Simulation summary

PET-OMat-S (machine-learned potential) run on HfPd₅Sc₄ in P4/mmm, tetragonal finished: modulus of rigidity (Hill average) = 33.50 GPa, VRH-averaged elastic modulus E = 91.31 GPa, elastic tensor component C11 = 140.8 GPa, elastic tensor component C12 = 98.20 GPa, elastic tensor component C13 = 95.32 GPa, elastic tensor component C33 = 139.4 GPa
DFT (PBEsol) run on B₂NP in Pmn2₁, orthorhombic finished: modulus of rigidity (Hill average) = 204.4 GPa, VRH-averaged elastic modulus E = 472.3 GPa, Hill-averaged Poisson ratio = 0.155, hardness (Vickers, empirical estimate) = 30.87 GPa, polycrystalline P-wave velocity = 12.44 km s⁻¹
SevenNet-l3i5 (machine-learned potential) run on Ir₃P₈Rh in P1, triclinic finished: modulus of rigidity (Hill average) = 50.40 GPa, VRH-averaged elastic modulus E = 138.0 GPa, maximum zone-centre vibrational frequency of the computational cell = 445.1 1/cm, energy of mixing ΔE_mix (reference states: RhP₂ and IrP₂, both in space group P21/c) = -2.396 meV per atom, Hill-averaged Poisson ratio = 0.369, polycrystalline P-wave velocity = 5.408 km s⁻¹
rVV10 run on BiScSe₃ in Cm, monoclinic finished: modulus of rigidity (Hill average) = 20.75 GPa, VRH-averaged elastic modulus E = 52.61 GPa, Hill-averaged Poisson ratio = 0.267
SevenNet-l3i5 (machine-learned potential) run on NpS (neptunium monosulfide) in Fm3̄m, cubic finished: modulus of rigidity (Hill average) = 34.15 GPa, VRH-averaged elastic modulus E = 90.80 GPa, elastic tensor component C11 = 179.8 GPa, elastic tensor component C12 = 43.17 GPa, elastic tensor component C44 = 20.63 GPa, Hill-averaged Poisson ratio = 0.329
PET-OMat-S+D3(BJ) (machine-learned potential) run on Bi₃S₂SbSe₂Te₂ in Pm, monoclinic finished: modulus of rigidity (Hill average) = 17.61 GPa, VRH-averaged elastic modulus E = 44.98 GPa, maximum zone-centre vibrational frequency of the computational cell = 229.4 1/cm, energy of mixing ΔE_mix (reference states: Sb₂SSeTe and Bi₂SSeTe, both in space group Pm) = 1.086 meV per atom, Hill-averaged Poisson ratio = 0.277
PET-OMAD-S (machine-learned potential) run on TaTiNb5V5 in P2/m finished: modulus of rigidity (Hill average) = 22.05 GPa, VRH-averaged elastic modulus E = 63.07 GPa, maximum zone-centre vibrational frequency of the computational cell = 254.7 1/cm, Hill-averaged Poisson ratio = 0.430, polycrystalline P-wave velocity = 4.620 km s⁻¹, transverse acoustic velocity v_T in polycrystalline form = 1.620 km s⁻¹
SevenNet-l3i5 (machine-learned potential) run on CdCsF₅Rb₂ in Immm, orthorhombic finished: modulus of rigidity (Hill average) = 12.48 GPa, VRH-averaged elastic modulus E = 32.80 GPa, maximum zone-centre vibrational frequency of the computational cell = 384.5 1/cm, Hill-averaged Poisson ratio = 0.314, polycrystalline P-wave velocity = 3.283 km s⁻¹, transverse acoustic velocity v_T in polycrystalline form = 1.710 km s⁻¹
PET-MAD-S 1.6 (machine-learned potential) run on Ag₈Cu in R3̄, rhombohedral finished: modulus of rigidity (Hill average) = 31.67 GPa, VRH-averaged elastic modulus E = 85.08 GPa, elastic tensor component C11 = 146.5 GPa, elastic tensor component C12 = 68.25 GPa, elastic tensor component C13 = 58.30 GPa, elastic tensor component C33 = 151.6 GPa
SevenNet-0 (machine-learned potential) run on NbPd₂Si₂W in P2₁/m, monoclinic finished: modulus of rigidity (Hill average) = 37.73 GPa, VRH-averaged elastic modulus E = 106.6 GPa, Hill-averaged Poisson ratio = 0.412, polycrystalline P-wave velocity = 5.008 km s⁻¹, transverse acoustic velocity v_T in polycrystalline form = 1.935 km s⁻¹, Debye temperature from elastic constants = 264.9 K
DFT (PBEsol) run on ThIrBi in F-43m finished: modulus of rigidity (Hill average) = 46.43 GPa, VRH-averaged elastic modulus E = 123.7 GPa, elastic tensor component C11 = 209.2 GPa, elastic tensor component C12 = 78.91 GPa, elastic tensor component C44 = 36.93 GPa, Hill-averaged Poisson ratio = 0.332
EAM (force field) run on CoNi₅ in P4/mmm, tetragonal finished: modulus of rigidity (Hill average) = 72.70 GPa, VRH-averaged elastic modulus E = 189.2 GPa, elastic tensor component C11 = 261.2 GPa, elastic tensor component C12 = 73.84 GPa, elastic tensor component C13 = 120.6 GPa, elastic tensor component C33 = 285.0 GPa
PET-OMat-S (machine-learned potential) run on Nb5Ru6Pd in Immm finished: modulus of rigidity (Hill average) = 71.15 GPa, VRH-averaged elastic modulus E = 193.1 GPa, Hill-averaged Poisson ratio = 0.357, polycrystalline P-wave velocity = 5.586 km s⁻¹, transverse acoustic velocity v_T in polycrystalline form = 2.635 km s⁻¹, Debye temperature from elastic constants = 351.1 K
PET-OMat-S (machine-learned potential) run on Ge₂SSe₂Sn in P3m1, trigonal finished: modulus of rigidity (Hill average) = 20.06 GPa, VRH-averaged elastic modulus E = 50.36 GPa, elastic tensor component C11 = 76.55 GPa, elastic tensor component C12 = 22.48 GPa, elastic tensor component C13 = 23.86 GPa, elastic tensor component C33 = 35.78 GPa
PET-OMAD-S (machine-learned potential) run on AsBGa₂In₃Sb₅ in Pmm2, orthorhombic finished: modulus of rigidity (Hill average) = 23.62 GPa, VRH-averaged elastic modulus E = 61.38 GPa, maximum zone-centre vibrational frequency of the computational cell = 494.6 1/cm, energy of mixing ΔE_mix (reference states: Ga₂B₄AsSb₅ and Ga₂In₄AsSb₅, both in space group Pmm2) = 52.49 meV per atom, Hill-averaged Poisson ratio = 0.299, hardness (Vickers, empirical estimate) = 3.567 GPa
PET-OMat-S (machine-learned potential) run on Sc8Co3Au3Cu2 in I4/mmm finished: modulus of rigidity (Hill average) = 33.92 GPa, VRH-averaged elastic modulus E = 91.28 GPa, maximum zone-centre vibrational frequency of the computational cell = 252.2 1/cm, energy of mixing ΔE_mix (reference states: Sc₄Au₃Cu and Sc₄Co₃Cu, both in space group P4/mmm) = 49.85 meV per atom, Hill-averaged Poisson ratio = 0.346, polycrystalline P-wave velocity = 4.403 km s⁻¹